Calculated properties

Σ3 (11-1)/(-1-15) asymmetric tilt grain boundary about [1-10] in NiAl (CsCl structure) | RPBE (remark: not checked against measurements) | σ_GB (grain boundary energy) 0.512 J/m^2
the Σ5 (740)/(810)[001] asymmetric tilt grain boundary in fcc Rh | RPBE (remark: the same calculation in r2SCAN missed its lab check) | σ_GB (grain boundary energy) 1.402 J/m^2
Σ21 (111) twist grain boundary in diamond-cubic Si | PBEsol (remark: not checked against measurements) | σ_GB (grain boundary energy) 0.526 J/m^2
Σ43 (761)[-111] symmetric tilt grain boundary in fcc Ir | PBEsol (remark: the same calculation in r2SCAN missed its lab check; may depend on the cell's size) | σ_GB (grain boundary energy) 1.814 J/m^2
the (32-51) twin boundary in hcp Ru | RPBE (remark: the same calculation in r2SCAN missed its lab check) | σ_GB (grain boundary energy) 1.840 J/m^2
Σ59 (3 3 10)[1-10] symmetric tilt grain boundary in bcc Ta | r2SCAN (remark: this method missed its lab check; may include another fault beside the boundary; may depend on the cell's size) | grain boundary formation energy 1.341 J/m^2 | interface excess volume per area 0.20 Å
the Σ19 (331)[1-10] symmetric tilt grain boundary in CsCl-type RuAl | r2SCAN (remark: not checked against measurements) | grain boundary formation energy 1.684 J/m^2 | interface excess volume per area 0.35 Å
Σ3 [1-10](111) symmetric tilt grain boundary in fcc Cu | r2SCAN (remark: this method missed its lab check; sensitive to the k-points) | σ_GB (grain boundary energy) 0.024 J/m^2 | grain-boundary free volume per unit area 0.00 Å
asymmetric GB with boundary planes (-1 1 -5) and (2 -1 4) and misorientation angle 31° in C54-structured TiSi2, lattice parameters ordered a < b < c | r2SCAN (remark: not checked against measurements) | grain boundary formation energy 1.53 J/m^2
the Σ41 (443)[1-10] symmetric tilt grain boundary in CsCl-type IrAl | RPBE (remark: not checked against measurements; may depend on the cell's size) | σ_GB (grain boundary energy) 1.242 J/m^2